DFT results

formula, symmetry, theory, result, lab value
monoclinic BiCu3SnS4, "Cm, monoclinic", r2SCAN+rVV10, ΔE_f -0.21 eV/atom, -
CaSiO3, I4/mcm, r²SCAN, D_calc 4.24 g/cm3; formation energy ΔE_cp relative to the most competing phases 194 meV/atom; cohesive energy (E_coh) 6.14 eV/atom, "CaSiO3 (wollastonite, P-1): density 2.883 g/cm³"